{"compound": "Ba3Sr4Gd3Y3PtTe12", "space_group": "R3", "method": "r²SCAN", "density ρ [g cm⁻³]": 5.77, "ΔE vs. competing phases [meV per atom]": 56, "cohesive energy [eV atom⁻¹]": 4.50}
{"compound": "Nb3P4", "space_group": "Cm", "method": "r2SCAN+rVV10", "density ρ [g cm⁻³]": 6.01, "ΔE vs. competing phases [meV per atom]": 23, "cohesive energy [eV atom⁻¹]": 5.89, "electronic DOS g(EF) [per eV per atom]": 0.17}
{"compound": "Sc4BN5", "space_group": "Cmc21", "method": "r²SCAN", "density ρ [g cm⁻³]": 3.85, "ΔE vs. competing phases [meV per atom]": 167, "cohesive energy [eV atom⁻¹]": 6.48}
{"compound": "Au2Ga3Al", "space_group": "P4/nmm", "method": "r²SCAN", "density ρ [g cm⁻³]": 9.37, "ΔE vs. competing phases [meV per atom]": 0, "cohesive energy [eV atom⁻¹]": 3.43, "electronic DOS g(EF) [per eV per atom]": 0.28}